formula, symmetry, system, method, remark, result
Hf3ZrTi2N6, P4/mmm, "neutral N vacancy (next to 2 Hf and 4 Ti), 48-atom cell", GGA-PBEsol, -, density of states N(E) averaged over approximately EF ± 0.4 eV 0.377 states/eV per atom
AuTi6As2(10-10) surface, #189, 18.2 Å film, HSE, -, calculated Eg 0.00 eV
CuBaSi2P3, #11, "sodium-for-barium substitution, 1 in 6", r²SCAN, -, calculated largest energy gap near the Fermi level 0.715 eV; calculated HOMO-LUMO energy gap ΔEHL 0.000 eV
Ti4AuZn, P4/mmm, -, r²SCAN, -, density of states N(E) averaged over approximately EF ± 0.4 eV 0.692 states/eV per atom
AlMn5Nb4, #123, -, MACE-MPA-0 (machine-learned potential), without LO-TO splitting, top zone-centre optical mode 305 cm^-1
AuSrP(100) surface, #109, 4.3 Å film, HISS+SOC, doubtful: this k-mesh is coarse for a metal, ionization energy 2.20 eV
AlB2-type MgB2, P6/mmm, "Cu substituting for Mg, 12.5% Cu", PBEsol+D3(BJ), -, density of states N(E) averaged over approximately EF ± 0.4 eV 0.222 states/eV per atom
SnIr, #164, "iron-for-tin substitution, 1 in 18", MACE-MPA-0 (machine-learned potential), -, substitution energy 1.94 eV
Pb3SeTe2, C2/c, "(010) surface, 20.2 Å film", HSE, -, ionization energy 4.88 eV
AlGaP2, #12, "germanium-for-phosphorus substitution (next to 2 Al, 1 Ga and 1 P), 1 in 16", PET-OMAD-S+D3(BJ) (machine-learned potential), -, substitution energy 1.13 eV
wolframite-type gallium tantalate(001) surface, #13, 5.0 Å film, HSE, -, average nearest-neighbor distance ⟨dNN⟩ 1.853 angstrom; distance between the top and bottom atomic planes of the slab 4.069 angstrom; shortest interatomic distance d_min 1.811 angstrom
Al2PAs, #156, "neutral arsenic vacancy defect (site 4 of 4), 64-atom cell, from the pure elements", GGA-PBEsol, -, energy of formation 3.74 eV